clean C54-TiSi₂(001), reaction Hf(MeCp)2Me2 → Hf(MeCp)2Me* + Me* (Hf(MeCp)2Me2 = dimethylbis(methylcyclopentadienyl)hafnium), in-plane cell area 1.57 nm², pressure of the gas 10 Pa; transition-state theory on rev-vdW-DF2//r2SCAN+rVV10 (remark: this method missed its lab check on sticking probabilities; includes a rearrangement of the surface; its electronic state is in doubt; the saddle may be that of another motion; the slab has a lower form); Arrhenius activation energy of the reaction from the adsorbed state at 250 °C: 0.33 eV; log10 of the rate constant from the adsorbed state in s⁻¹ at 250 °C: 7.9; log10 of the site-normalized forward reaction rate in s⁻¹ at 250 °C, treating the reaction as irreversible: 4.1
bare Cu(100), reaction Ru(EtCp)2 → C14H17Ru* + H* (by C-H scission; Ru(EtCp)2 = bis(ethylcyclopentadienyl)ruthenium) at a full inhibitor layer of aniline (bound by aniline → C6H6N* + ½ H2; 3.9 per nm²), less one molecule per cell,, 1.01 nm² cell, gas at 10 Pa; transition-state theory on r2SCAN+rVV10 (remark: not checked against measurements; crowded by its periodic images; the inhibitors move aside, over an unknown barrier; with estimated vibrations); Arrhenius activation energy of the reaction from the adsorbed state at 250 °C: 1.41 eV; log10 of the attempt frequency for reaction from the adsorbed state in s⁻¹ at 250 °C: 13.7; log10 of the rate constant from the adsorbed state in s⁻¹ at 250 °C: 0.1
a-SiO₂ with a surface OH coverage of 4.1 per nm², reaction [C6H5O]* + MoCl5 → Cl* + [C6H5O]MoCl4 at a full inhibitor layer of phenol (bound by phenol + OH* → C6H5O* + H2O; 4.1 per nm²), in-plane cell area 1.45 nm², pressure of the gas 10 Pa; transition-state theory on r2SCAN+rVV10 (remark: not checked against measurements; one patch of a glass that a learned potential made; the slab has a lower form; with estimated vibrations); Arrhenius activation energy of the reaction from the adsorbed state at 400 °C: 2.64 eV; log10 of the attempt frequency for reaction from the adsorbed state in s⁻¹ at 400 °C: 12.2; log10 of the rate constant from the adsorbed state in s⁻¹ at 400 °C: -7.6; log10 of the reverse rate constant in s⁻¹ at 400 °C: -0.6; log10 of the reactive sticking probability at 400 °C: -20.0
clean TiN(100), reaction [C4H10O3P]* + Mo(CO)6 → [C4H10O3P]Mo(CO)5* + CO at a full inhibitor layer of butylphosphonic acid (bound by BuPO3H2 → PC4H10O3* + ½ H2; 5.6 per nm²), in-plane cell area 1.78 nm², pressure of the gas 10 Pa; transition-state theory on optB88-vdW//r2SCAN+rVV10 (remark: not checked against measurements; from a constrained structure, not a true saddle; with estimated vibrations); Arrhenius activation energy of the reaction from the adsorbed state at 250 °C: 7.47 eV; log10 of the rate constant from the adsorbed state in s⁻¹ at 250 °C: -61.4; log10 of the reactive sticking probability at 250 °C: -74.8
amorphous HfO2 with 6.7 OH per nm², carrying the product of O-H* + Ru(cymene)(chd) → O-Ru(cymene)(chd·H)*, reaction Ru(cymene)(chd·H)* + H2 → RuH(cymene)* + chd·H2, 1.19 nm² cell, gas at 10 Pa; transition-state theory on optB88-vdW//r2SCAN+rVV10 (remark: not checked against measurements; a lower path may exist; an unconfirmed saddle; one patch of a glass that a learned potential made; with estimated vibrations); Arrhenius activation energy of the reaction from the adsorbed state at 250 °C: 1.23 eV; log10 of the rate constant from the adsorbed state in s⁻¹ at 250 °C: 0.7; log10 of the reactive sticking probability at 250 °C: -13.6
a-Al₂O₃ with a surface OH coverage of 7.2 per nm², reaction [C8H11O2Si]* + Mo(CO)6 → [C8H11O2Si]Mo(CO)5* + CO at a full inhibitor layer of trimethoxy(phenyl)silane (bound by SiPh(OMe)3 + H* → SiC8H11O2* + CH4O; 1.8 per nm²), in-plane cell area 1.11 nm², pressure of the gas 10 Pa; transition-state theory on optB88-vdW//r2SCAN+rVV10 (remark: not checked against measurements; one patch of a glass that a learned potential made; the slab has a lower form; with estimated vibrations); Arrhenius activation energy of the reaction from the adsorbed state at 250 °C: 1.30 eV; log10 of the rate constant from the adsorbed state in s⁻¹ at 250 °C: 0.4; log10 of the reverse rate constant in s⁻¹ at 250 °C: 8.1; log10 of the reactive sticking probability at 250 °C: -9.7
hydroxylated monoclinic ZrO2(-111), with 4.5 bridging OH per nm², reaction O-H* + MoO2(acac)2 → O-MoO2(acac)* + Hacac (MoO2(acac)2 = bis(acetylacetonato)dioxomolybdenum), 1.33 nm² cell, gas at 10 Pa; transition-state theory on rev-vdW-DF2//r2SCAN+rVV10 (remark: this method missed its lab check on sticking probabilities; includes a rearrangement of the surface; with estimated vibrations); Arrhenius activation energy of the reaction from the adsorbed state at 250 °C: 0.80 eV; log10 of the rate constant from the adsorbed state in s⁻¹ at 250 °C: 6.6
bare TaN(100) (cubic, distorted), reaction Hf(NMe2)4 → C8H23HfN4* + H* (by C-H scission, on the surface's metal atoms; Hf(NMe2)4 = tetrakis(dimethylamido)hafnium) at a full inhibitor layer of (dimethylamino)trimethylsilane (bound by SiMe3(NMe2) → SiC5H14N* + ½ H2; 1.9 per nm²), less one molecule per cell,, in-plane cell area 1.54 nm², pressure of the gas 10 Pa; transition-state theory on rev-vdW-DF2//r2SCAN+rVV10 (remark: not checked against measurements; its electronic state is in doubt; the ideal slab's distortion is peculiar to this cell; with estimated vibrations); Arrhenius activation energy of the reaction from the adsorbed state at 250 °C: 1.20 eV; log10 of the rate constant from the adsorbed state in s⁻¹ at 250 °C: 1.5; log10 of the reactive sticking probability at 250 °C: -14.0